{"compound": "orthorhombic AgW3", "space_group": "Cmmm, no. 65", "method": "MACE-MPA-0 (machine-learned potential)", "formation energy [eV per atom]": 0.33}
{"compound": "rhombohedral Nb2NO", "space_group": "R-3m, no. 166", "method": "MACE-MPA-0 (machine-learned potential)", "remark": "doubtful: it relaxed to a cell whose proportions differ from the given one's by over 8%", "formation energy [eV per atom]": -1.27}
{"compound": "rhombohedral CoRuSi4", "space_group": "R-3m, no. 166", "method": "SCAN", "remark": "doubtful: it includes the strain energy of another functional's geometry", "formation energy [eV per atom]": -0.35}
{"compound": "trigonal NbTa2Rb3O9", "space_group": "P-3m1, no. 164", "method": "SevenNet-l3i5 (machine-learned potential)", "formation energy [eV per atom]": -2.49}